Simulation summary

r²SCAN gives Y incorporated on the Rh sublattice in cubic RhAl (rhodium aluminide) [Pm3̄m] (element-rich limits at μ_i = μ_i(pure element) or where a vacancy formation energy reaches zero, other compounds neglected) (remark: not checked against measurements; may not be converged with the cell's size) an Y impurity formation energy in the Rh-rich limit, referenced to bulk Y of 3.96 eV and an Y impurity formation energy in the Al-rich limit, referenced to bulk Y of 2.18 eV.
r²SCAN predicts that an extra Ta atom in hydrogenated amorphous silicon nitride (SiN:H) with 20% H (charge +4, Fermi level at mid-gap, mean over cells' lowest sites) (remark: not checked against measurements; the glass is a bond-switching model; the guest binds to a flaw of the glass in some cells) has a solution energy referenced to bulk Ta of 6.55 eV and an E_sol (ref. free Ta atom) of -1.37 eV.
PBEsol on r2SCAN geometries predicts that Sb interstitial in a-Ta₅₀N₃₂O₁₈ (initial guess: largest voids, structure relaxed, mean across sites) (remark: not checked against measurements; a learned potential made the glass; the glass settled further at some sites) has a solution energy referenced to bulk Sb of 0.86 eV.
r2SCAN+rVV10 on rescaled r2SCAN geometries gives interstitial Cl in hexagonal Hf (hafnium) [P6₃/mmc] (energetically preferred site, Cl with 6 neighboring Hf, referenced to Cl₂ gas) (remark: not checked against measurements) a solution energy E_sol excluding zero-point energy of -0.96 eV and a ZPE-corrected solution energy (ZPE from r2SCAN) of -0.91 eV.
PBEsol on r2SCAN geometries gives interstitial Cr in hexagonal Ti₃SiC₂ (titanium silicocarbide) [P6₃/mmc] (remark: not checked against measurements) a solution energy of Cr relative to bulk Cr of 2.01 eV.
PBEsol on r2SCAN geometries gives Li on Pt's site in PtAl2 [Fm-3m] (rich limits set by the pure elements or spontaneous vacancies, ignoring other compounds) (remark: not checked against measurements) a Li impurity formation energy in the Pt-rich limit, referenced to bulk Li of 3.40 eV and a Li impurity formation energy in the Al-rich limit, referenced to bulk Li of 0.80 eV.
RPBE on r2SCAN geometries gives K incorporated on the Ir sublattice in tetragonal IrO₂ (iridium dioxide) [P4₂/mnm] (element-rich limits at μ_i = μ_i(pure element) or where a vacancy formation energy reaches zero, other compounds neglected) (remark: not checked against measurements) a K impurity formation energy in the Ir-rich limit, referenced to bulk K of 2.08 eV and a K impurity formation energy in the O-rich limit, referenced to bulk K of 0.25 eV.
r²SCAN predicts that Ir interstitial in a-AlN (total charge -1, E_F halfway between the band edges, sample mean over cells with the metal at each cell's lowest-energy site) (remark: not checked against measurements; a learned potential made the glass) has a solution energy referenced to bulk Ir of 2.32 eV and an E_sol (ref. free Ir atom) of -4.78 eV.
r2SCAN+rVV10 predicts that one N2 molecule in amorphous Y2O3 (at one cell's lowest site, centred 1.73 Å from the nearest atom of the undisturbed glass, closest contact N to O 2.33 Å) (remark: not checked against measurements; a learned potential made the glass; bonds of the glass change) has an E_sol (vs. free gas, < 0 if bound) of 0.76 eV and a zero-point vibrational energy (ZPVE) correction to the solution energy of 0.07 eV.
RPBE on r2SCAN geometries gives W on Ru's site in RuSi [Pm-3m] (remark: not checked against measurements; may not be converged with the cell's size) a solution energy of W relative to bulk W and bulk Ru of 1.41 eV.
optB86b-vdW on r2SCAN geometries gives Y on Mo's site in MoSi2 [I4/mmm] (rich limits set by the pure elements or spontaneous vacancies, ignoring other compounds) (remark: not checked against measurements; may not be converged with the cell's size) an Y impurity formation energy in the Mo-rich limit, referenced to bulk Y of 3.13 eV and an Y impurity formation energy in the Si-rich limit, referenced to bulk Y of 1.76 eV.
RPBE on r2SCAN geometries gives interstitial Ge in hexagonal Ta₂AlC [P6₃/mmc] (remark: not checked against measurements) a solution energy of Ge relative to bulk Ge of 2.48 eV.
optB86b-vdW on r2SCAN geometries gives Ni on B's site in HfB2 [P6/mmm] (rich limits set by the pure elements or spontaneous vacancies, ignoring other compounds) (remark: not checked against measurements; may not be converged with the cell's size) a Ni impurity formation energy in the Hf-rich limit, referenced to bulk Ni of 0.33 eV and a Ni impurity formation energy in the B-rich limit, referenced to bulk Ni of 1.89 eV.
rev-vdW-DF2 on r2SCAN+rVV10 geometries gives one triplet O2 molecule in GeSe₂ with an amorphous structure (energetically preferred site in one glass model, centered 3.39 Å from the nearest atom of the unperturbed network, closest approach O–Se at 3.38 Å) (remark: not checked against measurements; a learned potential made the glass; the search can miss sites where the gas takes an electron or reacts) an E_sol (vs. free gas, < 0 if bound) of -0.23 eV.
RPBE on r2SCAN geometries gives Os incorporated on the Nb sublattice in hexagonal NbSi₂ (niobium disilicide) [P6₂22] (remark: not checked against measurements) a solution energy of Os relative to bulk Os and bulk Nb of 1.24 eV.
optB86b-vdW on r2SCAN geometries gives Rh incorporated on the Ti sublattice in tetragonal TiAl₃ (titanium trialuminide) [I4/mmm] (remark: not checked against measurements) a solution energy of Rh relative to bulk Rh and bulk Ti of -0.09 eV.
optB86b-vdW on r2SCAN geometries gives interstitial Be in hexagonal Ti (titanium) [P6₃/mmc] (remark: not checked against measurements) a solution energy of Be relative to bulk Be of 1.66 eV.
r²SCAN gives the bound Cl–vacancy pair, with the vacancy on the C site, in cubic HfC (hafnium monocarbide) [Fm3̄m] (Cl neighboring 6 Hf, incl. C vacancy formation, μ_Cl from Cl₂(g), μ_C from pure C) (remark: not checked against measurements) a solution energy E_sol excluding zero-point energy of 0.32 eV and a solution energy E_sol including zero-point energy of 0.37 eV.
HSE06 on r2SCAN geometries gives interstitial Ti in a-SiCN:H with 21 at.% H (total charge +3, E_F halfway between the band edges, sample mean over cells with the metal at each cell's lowest-energy site) (remark: not checked against measurements; the glass is a bond-switching model; the guest binds to a flaw of the glass in some cells; the glass settled further in some cells) an E_sol (ref. free Ti atom) of -3.04 eV.
PBEsol on r2SCAN geometries gives an extra Ir atom in amorphous MgSiO3 (charge -1, Fermi level at mid-gap, mean over cells' lowest sites) (remark: not checked against measurements; a learned potential made the glass) a solution energy referenced to bulk Ir of 4.60 eV and an E_sol (ref. free Ir atom) of -3.77 eV.
optB86b-vdW on r2SCAN geometries gives Zn incorporated on the Ti sublattice in tetragonal Ti₂N (dititanium nitride) [P4₂/mnm] (element-rich limits at μ_i = μ_i(pure element) or where a vacancy formation energy reaches zero, other compounds neglected) (remark: not checked against measurements) a Zn impurity formation energy in the Ti-rich limit, referenced to bulk Zn of 3.17 eV and a Zn impurity formation energy in the N-rich limit, referenced to bulk Zn of 0.99 eV.
DD-PBE0 on r2SCAN geometries predicts that a-SiOₓ, x = 1.5, with a single W interstitial (total charge +1, E_F halfway between the band edges, sample mean over cells with the metal at each cell's lowest-energy site) (remark: not checked against measurements; the glass is a bond-switching model) has an E_sol (ref. free W atom) of -1.90 eV.
r²SCAN gives Rh interstitial in a-As₂Se₃ (for q = 0, averaged over cells with only the lowest-energy site of each counted) (remark: not checked against measurements; a learned potential made the glass; the guest binds to a flaw of the glass in some cells) a solution energy referenced to bulk Rh of -0.36 eV and an E_sol (ref. free Rh atom) of -5.77 eV.
r2SCAN+rVV10 predicts that one CH4 molecule in amorphous As2Se3 (at one cell's lowest site, centred 2.97 Å from the nearest atom of the undisturbed glass, closest contact H to Se 2.78 Å) (remark: not checked against measurements; a learned potential made the glass) has an E_sol (vs. free gas, < 0 if bound) of -0.12 eV and a zero-point vibrational energy (ZPVE) correction to the solution energy of 0.05 eV.